Simulation summary

compound	symmetry	case	method	remark	formation enthalpy [eV atom⁻¹]
LiNbRhTl	F-43m	-	RPA@r2SCAN	-	-0.22
CaCu6As2	P4/mmm	-	mBEEF	doubtful: it includes the strain energy of another functional's geometry	-0.29
CsHSb₂MoO₉	P2₁/c	-	HSE	doubtful: the cell isn't fully relaxed	-1.51
Ga3AlP3As	Pmm2	-	LAK	-	-0.59
V₄Mn₅O₁₂	C2/c	-	mBEEF	doubtful: it includes the strain energy of another functional's geometry	-2.35
PdAu₆In₂	C2/m	-	BLYP	doubtful: it includes the strain energy of another functional's geometry	-0.04
Mg₆ZnGa₂	P-62m	-	GGA-PBEsol	-	-0.12
NaHgF3	R3c	-	PET-MAD-S 1.6 (machine-learned potential)	-	-2.15
V₃CP	Cmcm	-	r²SCAN	-	-0.81
MgCd₄S₃Se₂	C2/m	-	GGA-PBEsol	-	-0.67
MnFePtNi	Imm2	-	MS-PBEl	doubtful: it includes the strain energy of another functional's geometry	-0.22
CdAlBr₅	Immm	-	GGA-PBEsol	-	-0.93
RhIrAl	Fmmm	-	GGA-PBEsol	-	-0.28
Li₂CaAg₂P₂	R-3m	-	GGA-PBEsol	-	-0.64
Cu₃AlGa₂Te₆	Cm	Cm order with 33% unlike pairs	PET-MAD-S 1.6 (machine-learned potential)	-	-0.31
B₇N₂P₅	I-4m2	-	GGA-PBEsol	-	-0.33